DFT results

DFT (r2SCAN) predicts that an In atom (bonded to 5 O; 2.60 Å from the defect) at two interstitial H from a split H2 (charge 0; as one H on metal and a hydroxyl; the metals nearest to either H are Zn at 1.6 Å, Zn at 1.7 Å, In at 2.6 Å, Zn at 2.6 Å and In at 2.6 Å) in amorphous indium zinc oxide with an atomic In:Zn ratio of 2:1 (remark: not checked against measurements; a learned potential made the glass; with the core hole its sign may differ) has an initial-state In 1s core-level binding energy shift relative to the In average in the defect-free film of 0.15 eV and an In 1s binding energy shift without final-state effects, relative to the same atom in the absence of the defect of 0.18 eV. DFT (r2SCAN) gives an In atom (bonded to 6 O; 3.64 Å from the defect) at an O vacancy with one H 3.4 Å away (charge -1; as H on metal; the missing O was bonded to 3 In and 1 Ga; the metals nearest to the vacant site are In at 1.5 Å, In at 2.0 Å, Ga at 2.2 Å, In at 3.3 Å and Ga at 3.6 Å) in amorphous indium gallium oxide with an atomic In:Ga ratio of 1:1 (remark: not checked against measurements; a learned potential made the glass; metals trap two of the electrons, and in HSE06 such forms are almost never as stable as charge +1; without the cell's charged background, about 0.2 eV higher per unit of positive charge; with the core hole its sign may differ) an initial-state In 1s core-level binding energy shift relative to the In average in the defect-free film of -0.08 eV and an In 1s binding energy shift without final-state effects, relative to the same atom in the absence of the defect of -0.06 eV. DFT (r2SCAN) gives an In atom (bonded to 5 O; 3.52 Å from the defect) at an O vacancy with one H 4.4 Å away (charge -1; as H on metal; the missing O was bonded to 3 In; the metals nearest to the vacant site are In at 1.5 Å, In at 2.2 Å, Ga at 2.5 Å, In at 2.7 Å and In at 3.5 Å) in amorphous phase of In-Ga-Zn-O with 3:1:2 cation stoichiometry (remark: not checked against measurements; a learned potential made the glass; it may ionize in a larger cell; metals trap two of the electrons, and in HSE06 such forms are almost never as stable as charge +1; includes a lasting rearrangement of the glass; without the cell's charged background, about 0.2 eV higher per unit of positive charge; with the core hole its sign may differ) an initial-state In 1s core-level binding energy shift relative to the In average in the defect-free film of -0.06 eV and an In 1s binding energy shift without final-state effects, relative to the same atom in the absence of the defect of -0.09 eV. DFT (r2SCAN) gives an In atom (bonded to 6 O; 3.33 Å from the defect) at an O vacancy holding two H (charge 0; as two H on metals; the missing O was bonded to 3 In and 1 Zn; nearest metals Zn at 1.9 Å, In at 2.1 Å, In at 2.2 Å, In at 2.8 Å and In at 3.0 Å) in amorphous indium zinc oxide with an atomic In:Zn ratio of 1:1 (remark: not checked against measurements; a learned potential made the glass; with the core hole its sign may differ) an initial-state In 1s core-level binding energy shift relative to the In average in the defect-free film of 0.23 eV and an In 1s binding energy shift without final-state effects, relative to the same atom in the absence of the defect of 0.10 eV.